Compound	Theory	Remark	Dissociation energy at 0 K [eV]
gas-phase dissociation Hf(OMe)4(PMe3)⁺ → Hf(OMe)4⁺ + PMe3	ωB97M-V//ωB97X-D3(BJ)	not checked against measurements	2.22